| Compound | Symmetry | Case | Method | Remark | Result | expt. |
|---|---|---|---|---|---|---|
| BN | P-6m2 | sheet, 2 layers | DFT (LDA) | doubtful | EA 1.81 eV | BN (cubic, F-43m): electron affinity -0.3 eV |
| Sb₂STe₂ | R3m | - | DFT (LDA) | doubtful: it includes the strain energy of another functional's geometry | enthalpy of formation -0.16 eV/atom | - |
| GeSi₃C₃Sn | P3m1 | neutral Si_{Sn} center, 32-atom cell, chemical potentials of the pure elements | DFT (LDA) | doubtful: it includes the strain energy of another functional's geometry | E_f -1.66 eV | - |
| Ni | Fm-3m | (111) surface, 10.2 Å film | DFT-PBEsol | - | magnetization M 0.65 μ_B/atom | - |
| Li₂Nb₂N₃F₃ | C2 | - | DFT-PBEsol | - | me* 1.47 m_0 | - |
| Mo₃Se₅Te | Cm | 2D sheet, 1L | r²SCAN+D3(BJ) | doubtful | EA 3.76 eV | - |
| Sn₃SeTe₂ | P3̄m1 | Sb_{Se} center, -0.75% biaxial strain in the (0001) plane (cubic {111}), 1 in 4 substituted | DFT-PBEsol | - | lattice parameter along the a axis 4.341 Å; c 10.80 Å; average nearest-neighbor distance at the 6-coordinate dopant site 3.022 Å; change in average atomic volume 0.500 % | - |
| beta-gallium monoselenide | - | 2D sheet, 1L | PET-OMAD-S+D3(BJ) (machine-learned potential) | - | cleaving energy 0.48 J m-2 | - |